Computed values

CoNi5 (space group P-62m), +2% biaxial strain in the (0001) plane, other dimensions held / CHGNet 0.3.0 (machine-learned potential) / energy relative to the unstrained cell: 10.67 meV/atom / mean in-plane stress, positive in tension: 7.231 GPa
C13H10N4O5 (space group C2, No. 5), (010) plane strained biaxially by -1.5% / HISS / calculated smallest direct gap: 3.401 eV
LiRbSe (space group P4/nmm, No. 129), +1.2% [100] uniaxial strain / rev-vdW-DF2 (remark: without LO-TO splitting) / top optical phonon: 365 cm-1
C14H20CuF12N2O2 (space group P2/c, No. 13) / BEEF-vdW / largest spin moment on one atom: 0.541 μB
Ta2MnIn (space group P4/mmm) / SCAN (remark: doubtful) / mean Fermi velocity: 3.798 10⁵ m/s
HfSn4S4Se6 (space group P3m1) / HSE06+D3(BJ) / calculated smallest direct gap: 1.666 eV / median energy of the optical transitions: 5.499 eV
PdZrGe (space group P63mc, No. 186) / r²SCAN+SOC / density of states within about 0.2 eV of the Fermi level: 0.266 states/eV per atom / energy relative to the Pnma structure: 81.15 meV/atom
Ga4B3As7 (space group R3m, No. 160) / PET-OMAD-S+D3(BJ) (machine-learned potential) (remark: without LO-TO splitting) / top optical phonon: 635 cm-1
Bi2Pb4O (space group I4/mmm, No. 139) / DFT-r2SCAN / density: 10.17 g/cm³ / mean distance to the nearest neighbour: 2.776 Å / lattice constant a: 4.964 Å / lattice constant c: 16.74 Å / mean distance from the Pb site to its first shell of neighbours: 2.558 Å
CdCuGe2As4 (space group I-4, No. 82) / r²SCAN+D3(BJ) (remark: doubtful: the average over energy may be far from the value at the Fermi level itself, and can even change the other way) / density of states within about 0.2 eV of the Fermi level: 0.463 states/eV per atom
Cu5Pt2Ni (space group Pmmm, No. 47) / DFT (LDA) / density of states within about 0.2 eV of the Fermi level: 0.745 states/eV per atom
InHg2CsTe4 (space group I222, No. 23) / DD-r²SCANH / calculated band gap: 2.42 eV
rutile tin dioxide (space group P42/mnm, No. 136) / LDA+SOC (remark: doubtful: it includes the strain energy of another functional's geometry) / energy relative to the P1 structure: -591.1 meV/atom
HfRhP (space group Pnma), -1.5% biaxial strain in the (001) plane / r²SCAN+SOC / density of states within about 0.4 eV of the Fermi level: 0.188 states/eV per atom / energy relative to the unstrained cell: 8.452 meV/atom / mean in-plane stress, positive in tension: -6.156 GPa
V4C3O (space group R-3m, No. 166) / DFT-HSE06 / calculated band gap: 0.00 eV
Al6AgNiRu2 (space group Amm2, No. 38) / r²SCAN+rVV10 / energy of formation: -0.49 eV/atom